## HfMoFe2Sb2 in R3m
RPBE+U results
CBM effective mass: 0.43 m_0

## Li2GeWO6 in No. 148
DFT (LDA) results
CBM effective mass: 0.83 m_0